DFT results

According to PBEsol, As substituting for Se in AuGaSe2 in P42/m (1 in 16) (remark: doubtful: it relaxed to a cell whose proportions differ from the given one's by over 8%) has a total spin magnetic moment of the cell of 1 Bohr magnetons and a maximum local spin moment of 0.269 Bohr magnetons.
According to PBEsol, Cu substituting for Ca in Ca2Nb2O7 in Fd-3m (1 in 8) has a total spin magnetic moment of the cell of 1 Bohr magnetons and a maximum local spin moment of 0.539 Bohr magnetons.
According to LDA, tantalum incorporated on the tungsten sublattice (Ta_W) in tungsten oxytetrachloride in I4, no. 79 (1 in every 5 substituted) (remark: doubtful: the moment doesn't fit the electron count, so bands are partly filled on this k-mesh) has a total spin magnetic moment of the cell of 0.838 Bohr magnetons and a maximum local spin moment of 0.065 Bohr magnetons.
According to PBEsol, Ru substituting for Ti in LiNbO3-type MgTiO3 in R3c (1 in 8) has a total spin magnetic moment of the cell of 2 Bohr magnetons.
At the r²SCAN level, rhenium incorporated on the indium sublattice (Re_In) in GaInO3 II (1 in every 8 substituted) (remark: doubtful: the moment doesn't fit the electron count, so bands are partly filled on this k-mesh) shows a total spin magnetic moment of the cell of 2.938 Bohr magnetons and a maximum local spin moment of 1.745 Bohr magnetons.
At the BEEF-vdW level, manganese incorporated on the zinc sublattice (Mn_Zn) in Cu2GeTe4Zn in I-4, no. 82 (1 in every 4 substituted) (remark: doubtful: the moment doesn't fit the electron count, so bands are partly filled on this k-mesh) shows a total spin magnetic moment of the cell of 4.883 Bohr magnetons and a maximum local spin moment of 4.105 Bohr magnetons.
At the rVV10 level, bismuth incorporated on the copper sublattice (Bi_Cu) in orthorhombic copper germanate (1 in every 6 substituted) (remark: not the ground state; doubtful: two programs disagree under rVV10) shows a total spin magnetic moment of the cell of 4 Bohr magnetons and a maximum local spin moment of 0.547 Bohr magnetons.
According to PBEsol, a neutral Sn vacancy (site 1 of 3) in Sn3GeO8 in Pmmm (24-atom cell) has a total spin magnetic moment of the cell of 4 Bohr magnetons and a maximum local spin moment of 0.478 Bohr magnetons.